Computed values

compound & system & theory & Hirshfeld charge on the Cr atom [e] & least positive Hirshfeld charge on one carbonyl ligand [e] & most positive Hirshfeld charge on one carbonyl ligand [e] & Hirshfeld charge on the dimethyl sulfide ligand [e] & Hirshfeld spin population on the Cr atom & lowest Hirshfeld spin population on one carbonyl ligand \\
\hline
gaseous Cr(CO)5(SMe2)⁺ & doublet, cation of: pentacarbonyl(dimethyl sulfide)chromium & ωB97X-D3(BJ) & 0.25 & 0.02 & 0.13 & 0.37 & 0.88 & -0.03 \\